Computed values

HSE06-D3(BJ)//r2SCAN+rVV10 gives the reaction Si-H* + B2H6 → Si-B2H5* + H2 on Si(100)-2×1:H, with a single H on every dimer atom (in-plane cell area 1.18 nm²) (remark: r2SCAN+rVV10 missed its lab check on barriers; a lower path may exist; other bonds change too) an activation barrier from the adsorbed state of 1.45 eV and an ETS relative to the separated reactants of 1.19 eV. ωB97M-V//r2SCAN+rVV10 predicts that the ligand transfer F* + Al(CH3)3 → CH3* + AlF(CH3)2, which hands CH3 to a top Si atom (originally bonded to 3 O and 1 F) on amorphous SiO2 with 4.1 F/nm² (1.45 nm² slab cell) (remark: r2SCAN+rVV10 missed its lab check on barriers; one patch of a glass that a learned potential made) has an activation energy from the adsorbed state of 0.91 eV, a transition state energy with respect to the separated reactants of 0.25 eV, a reverse activation energy from the adsorbed products of 1.65 eV and a largest cumulative energy rise from any state to a later one on the reaction and desorption pathway of 0.91 eV.